Computed values

[MACE-MPA-0 (machine-learned potential)] Cs₂WBr₃Cl₃ in R3̄m, superlattice, 2/2 stacking: ΔEf = -1.42 eV per atom
[DFT (LDA)] BAlSbAs in Pc, superlattice, 2/2 stacking: average volume per atom = 20.0 Å^3/atom
[optB88-vdW] CoNiGeSi in Pmm2 (remark: doubtful: it includes the strain energy of another functional's geometry): ΔEf = -0.14 eV per atom
[GW (G0W0 from PBE)] CuAu-ordered GaP₀.₅As₀.₅: calculated band-gap energy = 1.71 eV [experiment: GaP0.5As0.5 (alloy, F-43m): band gap 2.05 eV]
[DFT-r2SCAN] molybdenum disulphide (MoS₂), sheet, two monolayers stacked with a 180° twist, sulfur over hollow sites: electron affinity χ = 4.23 eV
[SevenNet-l3i5 (machine-learned potential)] BaAsP in P6/mmm, 1 + 1 superlattice: ΔEf = -0.64 eV per atom
[DFT-r2SCAN] La₆LuSc in Pmm2, superlattice, 2/2 stacking: calculated band-gap energy = 0.00 eV
[DFT-PBEsol] V₂TaTiC₄ in P2/m, superlattice, 1/1 stacking (remark: doubtful: the average over energy may be far from the value at the Fermi level itself, and can even change the other way): average DOS within approximately ±0.4 eV of the Fermi level = 0.423 states/eV per atom